DFT results

[dielectric-dependent r²SCAN hybrid on r²SCAN geometries] ZnTe [F-43m], 30° Shockley partial, Burgers vector 1/6⟨112⟩, line along ⟨110⟩, glide plane (111), core structure: glide set, unreconstructed, dipole array with cores 20 Å apart (remark: the same calculation in HSE06 missed its lab check): topmost filled level over both cores, measured from the top of the bulk valence band, at a bulk gap of 2.5 eV = 0.63 eV, E_LUMO − E_VBM(bulk), lowest over both cores (bulk E_g = 2.5 eV) = 2.25 eV
[DFT (r2SCAN)] cubic InP [F4̄3m, cubic], perfect 0° (screw) dislocation, Burgers vector 1/2⟨110⟩, line along ⟨110⟩, core structure: glide set, reconstructed with a double period, dipole array with cores 20 Å apart (remark: the same calculation in HSE06 missed its lab check): energy of the highest occupied state above the bulk valence band maximum, for a bulk band gap of 1.03 eV = 0.13 eV, lowest unoccupied level relative to the bulk VBM (bulk band gap 1.03 eV) = 0.93 eV
[dielectric-dependent r²SCAN hybrid on r²SCAN geometries] AlN [P63mc], basal 30° Shockley partial, Burgers vector 1/3⟨1-100⟩, line along ⟨11-20⟩, glide plane (0001), core structure: shuffle set, without the glide set's core column, dipole array with cores 14 Å apart (remark: the same calculation in HSE06 missed its lab check): topmost filled level over both cores, measured from the top of the bulk valence band, at a bulk gap of 6.64 eV = 1.43 eV, E_LUMO − E_VBM(bulk), lowest over both cores (bulk E_g = 6.64 eV) = 3.31 eV
[DFT (r2SCAN)] hexagonal InN [P6₃mc, hexagonal], basal-plane full screw dislocation, Burgers vector 1/3⟨11-20⟩, line along ⟨11-20⟩, core structure: glide set, reconstructed with a double period, dipole array with cores 17 Å apart (remark: the same calculation in HSE06 missed its lab check; a filled level lies in the conduction band, which a lone core would probably empty): energy of the highest occupied state above the bulk valence band maximum, for a bulk band gap of 0.08 eV = 0.42 eV, lowest unoccupied level relative to the bulk VBM (bulk band gap 0.08 eV) = 0.60 eV
[dielectric-dependent r²SCAN hybrid on r²SCAN geometries] cubic Ge [Fd3̄m, cubic], extrinsic Frank partial, Burgers vector 1/3⟨111⟩, line along ⟨110⟩, fault plane (111), core structure: 5/7 ring, with every atom fourfold, dipole array with cores 20 Å apart (remark: the same calculation in HSE06 missed its lab check; the cell has little or no gap, so it may not be converged; an electronic state is unsure): energy of the highest occupied state above the bulk valence band maximum, for a bulk band gap of 0.59 eV = 0.08 eV, lowest unoccupied level relative to the bulk VBM (bulk band gap 0.59 eV) = 0.18 eV
[dielectric-dependent r²SCAN hybrid on r²SCAN geometries] cubic CdTe [F4̄3m, cubic], Shockley partial with its Burgers vector at 30° to the dislocation line, Burgers vector 1/6⟨112⟩, line along ⟨110⟩, glide plane (111), core structure: shuffle set, without the glide set's core column, dipole array with cores 21 Å apart (remark: the same calculation in HSE06 missed its lab check; the cell has little or no gap, so it may not be converged): topmost filled level over both cores, measured from the top of the bulk valence band, at a bulk gap of 1.82 eV = 0.94 eV, E_LUMO − E_VBM(bulk), lowest over both cores (bulk E_g = 1.82 eV) = 1.43 eV
[DFT (r2SCAN)] ZnO [P63mc], threading mixed (a+c) dislocation, Burgers vector 1/3⟨11-23⟩, line along [0001], glide plane (1-100), lowest core structure found, dipole array with cores 17 Å apart (remark: the same calculation in HSE06 missed its lab check): topmost filled level over both cores, measured from the top of the bulk valence band, at a bulk gap of 1.26 eV = 0.11 eV, E_LUMO − E_VBM(bulk), lowest over both cores (bulk E_g = 1.26 eV) = 1.19 eV
[DFT (r2SCAN)] cubic GaSb [F4̄3m, cubic], perfect 0° (screw) dislocation, Burgers vector 1/2⟨110⟩, line along ⟨110⟩, core structure: glide set, reconstructed with a double period, dipole array with cores 21 Å apart (remark: the same calculation in HSE06 missed its lab check): energy of the highest occupied state above the bulk valence band maximum, for a bulk band gap of 0.42 eV = 0.08 eV, lowest unoccupied level relative to the bulk VBM (bulk band gap 0.42 eV) = 0.32 eV